Computed values

## zinc blende GaN with Sb on 4.17% of the cation sites, stress-free, one quasi-random Ga46Sb2N48 cell
HSE06 on r2SCAN+rVV10 geometries results
remark: this method missed its lab check
calculated band gap (counting any defect levels): 0.97 eV

## wurtzite-type AlN doped with magnesium on 4.17% of the cation sites and oxygen on 4.17% of the anion sites, stress-free, one quasi-random Al46Mg2N46O2 cell
HSE06 results
remark: this method missed its lab check
calculated band gap (counting any defect levels): 5.32 eV